{"compound": "vacancy on an O site with Cl incorporated, near the interface of SiO2 on Si(001) (structure model 2)", "system": "d_int = 0.8 Å (in Si, from interface #1)", "method": "r²SCAN", "remark": "one site in one model; not checked against measurements", "binding energy (positive if bound) relative to a free Cl atom (Fermi level at the VBM of Si) [eV]": 2.38, "binding energy (positive if bound) relative to a free Cl atom (Fermi level at mid-gap of Si) [eV]": 2.00}